Calculated properties

r²SCAN with HSE06 band edges predicts that chlorine replacing oxygen in orthorhombic CaP<sub>4</sub>O<sub>11</sub> (Cmce) (at (0, 0.13, 0.4), Wyckoff 8f) has a zero-phonon line for hole capture in charge state -1 of 3.94 eV, a Franck-Condon shift d<sub>FC</sub> for capture of a hole by a center of charge -1 of 1.83 eV, an average phonon energy ⟨ħω⟩ for hole trapping at a defect of charge -1 of 60 meV, a classical activation barrier to radiationless hole capture at a centre of charge -1 of 0.60 eV, a PL peak position for radiative hole capture by the -1 charge state of 2.10 eV and a full width at half maximum of the emission band at 300 K for hole capture at charge -1 of 0.86 eV.